crystal & space group & system & method & remark & ionization potential (IP) [eV] \\
\hline
HfO2 & - & (100) film, about 8 Å thick, with Se for the outermost O & r²SCAN & - & 5.96 \\
CuPt-ordered Ga0.5Al0.5As & - & (11-20) slab, 16.0-Å-thick slab & LDA & - & 5.30 \\
rhombohedral ordered In0.5Ga0.5Se0.5Te0.5 & R3m & 2D sheet, 1-layer slab & HSE06@PBE & doubtful & 5.24 \\
ZrSSe & - & neutral point defect V(S) (site 2 of 3) in a sheet, 24 atoms per supercell & HSE06 & doubtful: the k-mesh, or the interpolation on it, may be too coarse & 5.10 \\